DFT results

According to r2SCAN meta-GGA, RhPt (space group P4/nmm) has a lattice constant a of 2.729 Å and a lattice constant c of 7.793 Å.
According to DFT (PBEsol), the (11-20) surface of Ag4CuIn3 (space group P3m1) (6.1 Å film) has a surface energy of 0.70 J/m².
According to MACE-MPA-0 (machine-learned potential), HfSc₅Ru₄Ni₂ (space group No. 139) has a volume of 16.5 Å³ per atom.
According to r2SCAN meta-GGA, the (100) surface of USi2 (space group I41/amd) (3.8 Å film) has a density of states within about 0.2 eV of the Fermi level of 2.093 states/eV per atom.
According to r2SCAN+SOC, Ta₃Nb₄N₇ (space group No. 156) has a formation energy of -1.33 eV per atom.
At the SCAN level, TiNiCo6 (space group Fm-3m) (remark: doubtful: it includes the strain energy of another functional's geometry) shows an energy of mixing from TiCo3 and NiCo3 in the Pm-3m structure of 51.44 meV/atom.
According to DFT (PBEsol), a (11-20) slab of CoNi₃Cu₃ (space group No. 160) (t_film = 4.9 Å) has a density of states within about 0.2 eV of the Fermi level of 1.240 states/eV per atom, a spin polarisation near the Fermi level of -71.70 % and a largest spin moment on one atom of 1.884 μB.
According to PET-OMat-S (machine-learned potential), a neutral native magnesium interstitial (Mgᵢ) in cubic perovskite RbMgCl₃ (40-atom supercell, referenced to the pure elements) has a formation energy of 3.14 eV.
At the r2SCAN meta-GGA level, Ir₃ZnGa₂ (space group No. 123) shows a lattice constant a of 3.016 Å and a lattice constant c of 9.026 Å.
At the r2SCAN meta-GGA level, a vanadium dopant on a manganese site in MnAl (space group No. 221) (1/16 substitution) shows a lattice constant a of 3.038 Å, a mean distance from the doped site to its 8 nearest neighbours of 2.630 Å and a change in volume per atom of 0.666 %.
At the r2SCAN meta-GGA level, a neutral gold-on-antimony antisite (Au_{Sb}) in Pd₂AuSnSb (space group No. 156) (simulation box of 30 atoms) shows a mean outward shift of the defect site's first shell of neighbours of 0.021 Å and a largest shift of a host atom of 0.167 Å.
According to r2SCAN meta-GGA, a (100) slab of α-Na₂UO₄ (t_film = 5.7 Å) has an electron affinity of 3.42 eV.
According to HSE06 hybrid DFT, a tin dopant on an aluminum site (Sn_{Al}) in Ti₅ZnAl₂ (space group No. 12) (1/8 substitution) has a density of states within about 0.4 eV of the Fermi level of 0.707 states/eV per atom.
At the HSE06 hybrid DFT level, a (110) slab of CaSc₂Pt₃ (space group No. 123) (t_film = 9.2 Å) (remark: doubtful) shows a density of states within about 0.2 eV of the Fermi level of 0.409 states/eV per atom.
According to DFT (PBEsol), the (001) surface of NiAu2Sn4 (space group C2/m) (17.3 Å film) has a surface energy of 1.04 J/m².
According to PET-OMat-S (machine-learned potential), the (101) surface of Ti4IrRh (space group P4/mmm) (11.6 Å film) has a surface energy of 2.13 J/m².